Computed values

According to r2SCAN, Al at the Y position adjacent to Al at the Y position in cubic Y2O3 (charge 0, C1 symmetry, local vibrational mode: the 2nd highest of 3, mainly a stretch of O-Al) (remark: its lab check passed, but had no case like this; the structure may be metastable in r2SCAN; may lie within the host's longitudinal optical band) has a harmonic wavenumber shift Δν for ¹⁸O-for-¹⁶O substitution at one oxygen atom 1.83 Å from the defect's aluminum of -15.9 cm-1.

At the r2SCAN level, Li at the Ga position adjacent to Mn at the Ga position in wurtzite GaN [P63mc, no. 186] (charge -2, Cs symmetry, local vibrational mode: the 7th highest of 8, in a phonon gap) (remark: its lab check passed, but had no case like this) shows a harmonic isotope shift for ⁷Li → ⁶Li substitution at the defect Li site of 9.3 cm-1 and a harmonic ¹⁴N → ¹⁵N isotope shift for an N atom 2.03 Å from the defect Li atom of -3.0 cm-1.

According to r2SCAN, Li at the Ga position in zinc-blende GaAs [F-43m, no. 216] (charge -2, Td symmetry, local vibrational mode: the only one, 3-fold degenerate) has a harmonic isotope shift for ⁷Li → ⁶Li substitution at the defect Li site of 33.6 cm-1.